Simulation summary

compound  space group  system  measured  functional  remark  result
ordered In0.5Al0.5N  P3m1  (0001) in-plane biaxial strain of +0.5%  In0.5Al0.5N (alloy, wurtzite, P63mc): optical gap = 2.56 eV (film, sputtered on sapphire, degenerate n-type 10^20-10^21 cm-3, Burstein-Moss shifted)  revPBE  -  theoretical energy band gap 0.9 eV
MgCoO2  Cm  -  -  DFT-PBE  not the ground state  net magnetic moment μ 0.8 Bohr magnetons per atom
sulvanite-type Cu3TaSe4  P-43m  -  -  DFT-PBEsol  -  orientationally averaged effective hole mass (harmonic average) 0.583 m0
Au2S  Pn-3m  -  -  WC  without LO-TO splitting  highest Γ-point phonon frequency 418 cm⁻¹
Pt7Cu3  C2  -  -  PET-OMat-S (machine-learned potential)  -  formation enthalpy -0.1 eV/atom
ZnSnN2  P-4m2  -  -  PET-OMat-S (machine-learned potential)  -  formation enthalpy 0.0 eV/atom
alpha-CsPbBr3  -  +1% axial strain in the [110] direction  -  HSE06@PBE  -  theoretical energy band gap 2.0 eV
ScAuCdAl  F-43m  -  -  DFT-PBEsol  -  a-axis lattice constant 6.638 Å; crystallographic density D_x 8.660 g cm⁻³; ⟨d_NN⟩ 2.874 Å
PdNiAg2  Pmmm  +1.6% biaxial strain in the (010) plane  -  RPBE  -  average DOS within approximately ±0.2 eV of the Fermi level 1.010 states/eV per atom; degree of spin polarisation around E_F -61.05 %; largest on-site spin moment 0.455 μB; energy difference ΔE with respect to the unstrained lattice 1.957 meV atom⁻¹; average in-plane normal stress (+ tensile, − compressive) 1.116 GPa
ZrSnS3Se  P3m1  (0001) in-plane biaxial strain of -1.2%  -  PBE+D3(BJ)  -  energy difference ΔE with respect to the unstrained lattice 3.239 meV atom⁻¹; average in-plane normal stress (+ tensile, − compressive) -1.862 GPa
CsFeTa2O7  Pmc2_1  -  -  PBE+U  -  largest on-site spin moment 4.250 μB
NbWO4  Cmmm  +2.25% axial strain in the [001] direction  -  DFT-PBE  -  average DOS within approximately ±0.2 eV of the Fermi level 0.520 states/eV per atom; energy difference ΔE with respect to the unstrained lattice 5.158 meV atom⁻¹; uniaxial stress (+ tensile, − compressive) 6.395 GPa